DFT results

formula; system; theory; remark; O 1s binding energy shift in the initial-state approximation, relative to the O mean in the pristine film [eV]; O 1s binding energy shift in the initial-state approximation, relative to the same atom without the defect [eV]
amorphous In-Ga-Zn oxide (In:Ga:Zn = 3:2:1); "O atom (bonded to 1 In, 1 Ga and 1 Zn; 2.62 Å from the defect) at interstitial H (charge +1; as a hydroxyl; nearest metals In at 2.3 Å, In at 2.5 Å, In at 2.6 Å, Zn at 2.7 Å and In at 2.8 Å)"; r²SCAN; "not checked against measurements; a learned potential made the glass; without the cell's charged background, about 0.2 eV higher per unit of positive charge; with the core hole its sign may differ"; -0.13; 0.07